First-principles data

Calculations on the SiHI/Mo(321) adsorption system with optB88-vdW//rev-vdW-DF2 (remark: the same calculation in rev-vdW-DF2 missed its lab check; some starts fell apart, so it may be short-lived) yield a ΔE_f (vs. SiH4(g), HI(g), H2(g)) of -2.42 eV.

With r2SCAN+rVV10//rev-vdW-DF2, we obtain for RhCl(PF3) on N/Rh(111) at an N precoverage of 6.0 atoms/nm² (1.01 nm² cell) (remark: the same calculation in rev-vdW-DF2 missed its lab check on clean surfaces; the layer has a lower arrangement that the search missed; the slab's lower magnetic state isn't used) a formation energy referenced to solid Rh and gas-phase HCl, HF, PH3 and H2 of -3.29 eV and a change in E_ads with respect to the pristine surface (positive = less strongly bound) of 0.56 eV.

With HSE06 (relaxed in HSE06), we obtain for one absorbed water molecule (undissociated or split into a hydroxyl pair) in amorphous InGaZnO4 prepared at a cooling rate of 3 K/ps (at a site beside a void where it rests at charge 0 as two hydroxyls, with O bonded to Zn at 1.94 Å, Zn at 2.10 Å, In at 2.24 Å, and O bonded to Zn at 2.13 Å, In at 2.23 Å, In at 2.26 Å, Fermi level at the conduction band minimum, against water vapour) (remark: a learned potential made the glass; not checked against measurements, and a related check on crystals missed; without dispersion; one site in one model) a formation energy of the defect in the 0 charge state of -0.71 eV.

Calculations on the CHC(O)CCO/Ir(211) adsorption system with RPBE//rev-vdW-DF2 (remark: the same calculation in rev-vdW-DF2 missed its lab check) yield a ΔE_f (vs. CH4(g), H2O(g), H2(g)) of 6.85 eV.

Calculations on SiHCl2 adsorbed on Si-terminated IrSi(011) (axes b < a < c) with rev-vdW-DF2 (remark: this method missed its lab check; some starts fell apart, so it may be short-lived) yield a ΔE_f (vs. HCl(g), SiH4(g), H2(g)) of -3.30 eV.

Calculations on O-vacancy defect near the interface of an amorphous SiO2 film on amorphous InGaZnO4 (4.2 Å into the amorphous InGaZnO4 from interface 1, at a site bonded to 1 Ga + 2 In, Fermi level at the VBM of amorphous InGaZnO4, against O2 molecules) with r²SCAN (remark: one site in one model; a nearby site is lower; a lower state of another sort isn't counted; a lower structure may be missing; not checked against measurements) yield a formation energy, charge state +2 of 0.40 eV.

With HSE, we obtain for an O vacancy near the interface of HfO2 on Si(001) (3.2 Å into the amorphous HfO2 from interface 2, the lower (001) face of Si against HfO2, at a site bonded to 3 Hf, Fermi level at the VBM of Si, against O2 molecules) (remark: one site in one model; not converged with the cell's size; a lower structure may be missing; not checked against measurements) a formation energy, charge state +2 of 5.28 eV.

With optB88-vdW//rev-vdW-DF2, we obtain for BN/Al3Ti(110) (Al-terminated) (remark: the same calculation in rev-vdW-DF2 missed its lab check) a ΔE_f (vs. BH3(g), NH3(g), H2(g)) of -1.08 eV.

Calculations on an O vacancy holding one H in amorphous In-Ga-Zn oxide (In:Ga:Zn = 1:1:2) (mean over sites, Fermi level at the conduction band minimum, against ½O2 and ½H2) with HISS (remark: a learned potential made the glass; not checked against measurements; some of its traps are shallow in r2SCAN, and may ionise in a larger cell) yield a formation energy of the defect in the -1 charge state of 4.40 eV.

Calculations on MoBr2 bound to the silicon-terminated (10-11) face of hexagonal-phase MoSi2 with optB88-vdW//rev-vdW-DF2 (remark: the same calculation in rev-vdW-DF2 missed its lab check; some starts fell apart, so it may be short-lived) yield a reaction energy of formation from solid molybdenum, gaseous HBr and gaseous H2 of -2.34 eV.

Calculations on Ta vacancy in amorphous Ta75Si25 (mean over sites) with RPBE on r2SCAN geometries (remark: not checked against measurements; a learned potential made the glass; sites were chosen for an easy hop of the host's atom) yield an E_form with bulk Ta as the reference of 2.60 eV.

Calculations on the CH3NC(CH3)(O)NCH2/Co(0001) adsorption system with optB88-vdW//rev-vdW-DF2 (remark: the same calculation in rev-vdW-DF2 missed its lab check) yield a reaction energy of formation from gaseous CH4, NH3, H2O and H2 of 4.44 eV.

With HSE, we obtain for interstitial N2 in a-InGaZnO with In:Ga:Zn = 3:1:2 (at a site beside a void where it rests at charge 0 as an N2 molecule, with N bonded to no metal, and N bonded to In at 2.47 Å, Fermi level at the conduction band minimum, against N2 gas) (remark: a learned potential made the glass; not checked against measurements; without dispersion; one site in one model) a formation energy of the defect in the 0 charge state of 2.40 eV.

Calculations on SiHBr/Mo3Si(110) (Si-terminated) with rev-vdW-DF2 (remark: this method missed its lab check; some starts fell apart, so it may be short-lived) yield a ΔE_f (vs. SiH4(g), HBr(g), H2(g)) of -1.85 eV.

With RPBE//rev-vdW-DF2, we obtain for cyclo-CCCH2CH2CH(O)CH adsorbed on Ru(0001) (remark: the same calculation in rev-vdW-DF2 missed its lab check) a ΔE_f (vs. H2O(g), CH4(g), H2(g)) of 7.99 eV.

With r2SCAN+rVV10//rev-vdW-DF2, we obtain for CH3O adsorbed on Si-terminated CoSi2(111) (remark: the same calculation in rev-vdW-DF2 missed its lab check) a ΔE_f (vs. CH4(g), H2O(g), H2(g)) of 0.31 eV.

Calculations on MoO(NH)Cl4 adsorbed on Mo/N-terminated β-Mo2N(001) with rev-vdW-DF2 (remark: this method missed its lab check) yield a formation energy referenced to solid Mo and gas-phase HCl, NH3, H2O and H2 of -5.69 eV.

With HSE, we obtain for substitutional N at the O site in amorphous In2O3 (at an O site originally bonded to In at 2.12 Å, In at 2.15 Å, In at 2.17 Å, In at 2.47 Å, Fermi level at the conduction band minimum, against ½N2 and ½O2) (remark: a learned potential made the glass; not checked against measurements, and a related check on crystals missed; a single hole may be bound too weakly; one site in one model) a formation energy of the defect in the 0 charge state of 4.60 eV.

Calculations on interstitial N2 in a-InGaZnO with In:Ga:Zn = 5:1:3 (mean over sites beside voids, Fermi level at the conduction band minimum, against N2 gas) with r²SCAN (remark: a learned potential made the glass; not checked against measurements; without dispersion) yield a formation energy of the defect in the 0 charge state of 1.15 eV.

Calculations on one added water molecule (whole or as two hydroxyls) in amorphous In-Ga-Zn oxide (In:Ga:Zn = 1:3:6) (at a site beside a void where it rests at charge 0 as two hydroxyls, with O bonded to Zn at 1.95 Å, Zn at 1.99 Å, Ga at 2.29 Å, and O bonded to Zn at 1.95 Å, Zn at 2.02 Å, Fermi level at the conduction band minimum, against water vapour) with r²SCAN (remark: a learned potential made the glass; not checked against measurements, and a related check on crystals missed; without dispersion; one site in one model) yield a formation energy of the defect in the 0 charge state of -0.79 eV.

Calculations on the F-for-O substitution in amorphous In-Zn oxide with 2 In to every 1 Zn (at an O site originally bonded to Zn at 2.07 Å, Zn at 2.10 Å, In at 2.17 Å, In at 2.32 Å, Fermi level at the conduction band minimum, against ½F2 and ½O2) with DD-PBE0 (remark: a learned potential made the glass; not checked against measurements; one site in one model) yield a formation energy of the defect in the +1 charge state of -1.52 eV.

With optB88-vdW//rev-vdW-DF2, we obtain for NbF adsorbed on Si-terminated NbSi2(10-12) (remark: the same calculation in rev-vdW-DF2 missed its lab check) a reaction energy of formation from solid niobium, gaseous HF and gaseous H2 of -1.86 eV.

With HISS, we obtain for self-trapped holes (a peroxide at charge +2) in amorphous Ga-Zn oxide (Ga:Zn = 5:1) (on atoms within a few Å of an O site at the top of the valence band, originally bonded to Ga at 1.75 Å, Ga at 1.79 Å, Fermi level at the conduction band minimum, against the perfect film) (remark: a learned potential made the glass; not checked against measurements, and a related check on crystals missed; one site in one model) a formation energy of the defect in the +2 charge state of 6.01 eV.

Calculations on NH on δ-Ni2Si(100), Ni-terminated, in the b < a < c axis setting with RPBE//rev-vdW-DF2 (remark: the same calculation in rev-vdW-DF2 missed its lab check) yield a formation energy relative to NH3(g) and H2(g) of 0.51 eV.

Calculations on CH3C(CH)O on the mixed aluminum/cobalt-terminated CoAl (110) surface with optB88-vdW//rev-vdW-DF2 (remark: the same calculation in rev-vdW-DF2 missed its lab check) yield a ΔE_f (vs. CH4(g), H2O(g), H2(g)) of 2.17 eV.

Calculations on atomic H adsorbed on Al-terminated RuAl(100) precovered with 13.0 F per nm² (1.07 nm² cell) with RPBE//rev-vdW-DF2 (remark: the same calculation in rev-vdW-DF2 missed its lab check on clean surfaces; the surface itself rearranges) yield a formation energy w.r.t. H2 gas of -0.22 eV and a change in E_ads with respect to the pristine surface (positive = less strongly bound) of -0.06 eV.

Calculations on CNH adsorbed on Si-terminated PtSi(011) (axes b < a < c) with r2SCAN+rVV10//rev-vdW-DF2 (remark: the same calculation in rev-vdW-DF2 missed its lab check) yield a ΔE_f (vs. CH4(g), NH3(g), H2(g)) of 2.91 eV.

Calculations on CH3NH/NiSi2(111) (Si-terminated) with optB88-vdW//rev-vdW-DF2 (remark: the same calculation in rev-vdW-DF2 missed its lab check) yield a ΔE_f (vs. CH4(g), NH3(g), H2(g)) of -0.02 eV.

With r2SCAN+rVV10//rev-vdW-DF2, we obtain for CH3CCHCCH2 adsorbed on Al/Sc-terminated Al3Sc(111) (remark: the same calculation in rev-vdW-DF2 missed its lab check) a formation energy relative to CH4(g) and H2(g) of 5.39 eV.

Calculations on cyclo[CCCCHCHCH] adsorbed on Si/Ti-terminated C54-TiSi2(131) (axes a < b < c) with rev-vdW-DF2 (remark: this method missed its lab check) yield a formation energy relative to CH4(g) and H2(g) of 6.66 eV.

Calculations on the CH3CCH2/W(110) adsorption system with rev-vdW-DF2 (remark: this method missed its lab check) yield a formation energy relative to CH4(g) and H2(g) of 1.05 eV.

Calculations on CHNH2 adsorbed on Si-terminated ZrSi2(021) (axes c < a < b) with r2SCAN+rVV10//rev-vdW-DF2 (remark: the same calculation in rev-vdW-DF2 missed its lab check) yield a ΔE_f (vs. CH4(g), NH3(g), H2(g)) of 0.78 eV.